Simulation summary

crystal  space group  system  functional  result
tetragonal Sr$_2$CaLaIr  P4/mmm, #123  neutral vacancy on the Sr sublattice, 30-atom cell, from the pure elements  r²SCAN  defect formation energy 1.4 eV
tetragonal WCoPt$_2$  I4/mmm, #139  -  HSE03  net moment 0.6 μB per atom